Simulation summary

1. YLuSi2 [No. 38]: HSE06 (remark: doubtful: differences from other cells or methods may come from unequal k-meshes, smearings or other settings) density of states N(E) averaged over approximately E_F ± 0.2 eV 0.403 states/eV per atom
2. Cu3Au-type PdCu3, under uniaxial strain of +1.5% in the [110] direction: HSE06 (remark: doubtful: the k-mesh, or the interpolation on it, may be too coarse) density of states N(E) averaged over approximately E_F ± 0.2 eV 0.262 states/eV per atom, ⟨v_F⟩ 9.866 10⁵ m/s
3. Co2RhAl [No. 123]: HSE06 density of states N(E) averaged over approximately E_F ± 0.2 eV 0.265 states/eV per atom, degree of spin polarisation around E_F -31.68 %, maximum spin magnetic moment on a single atom 2.195 μ_B
4. ZrHfCu [P4/nmm]: PBEsol density of states N(E) averaged over approximately E_F ± 0.2 eV 0.581 states/eV per atom
5. MgSc2N [No. 194], ε_biax = +3% in the (0001) plane, all other strains zero: r2SCAN density of states N(E) averaged over approximately E_F ± 0.2 eV 0.960 states/eV per atom, total energy per atom referenced to zero strain 21.64 meV atom⁻¹, mean biaxial stress (tension positive) 6.240 GPa
6. FePtAl [P63/mmc]: BEEF-vdW density of states N(E) averaged over approximately E_F ± 0.2 eV 0.954 states/eV per atom, degree of spin polarisation around E_F -63.27 %, maximum spin magnetic moment on a single atom 2.744 μ_B
7. WCo4Rh4 [No. 8], +2% equibiaxial strain in (100): PBEsol density of states N(E) averaged over approximately E_F ± 0.2 eV 1.334 states/eV per atom, degree of spin polarisation around E_F -34.54 %, maximum spin magnetic moment on a single atom 1.471 μ_B, mean biaxial stress (tension positive) 9.339 GPa
8. Sc3InO [No. 221]: WC density of states N(E) averaged over approximately E_F ± 0.2 eV 0.676 states/eV per atom
9. Ta5AgIn4 [P4/mmm], at 8 GPa: PBEsol density of states N(E) averaged over approximately E_F ± 0.2 eV 0.544 states/eV per atom
10. NbCr3C4 [No. 221], -3% equibiaxial strain in (001): PBEsol density of states N(E) averaged over approximately E_F ± 0.2 eV 0.895 states/eV per atom, degree of spin polarisation around E_F 35.62 %, maximum spin magnetic moment on a single atom 0.787 μ_B, magnetocrystalline anisotropy energy (MAE, easy axis positive) 0.003 meV atom⁻¹, magneto-crystalline anisotropy energy (MAE) per volume (positive values favour an easy axis) 0.053 MJ/m³, element-resolved orbital moment for the most magnetic element -0.008 μ_B
11. ZrMoWN3 [No. 44]: HSE06 density of states N(E) averaged over approximately E_F ± 0.2 eV 0.346 states/eV per atom
12. PdAgGa2 [No. 123], constrained to the PdCuGa2 lattice: mBEEF density of states N(E) averaged over approximately E_F ± 0.2 eV 0.238 states/eV per atom, ⟨v_F⟩ 10.35 10⁵ m/s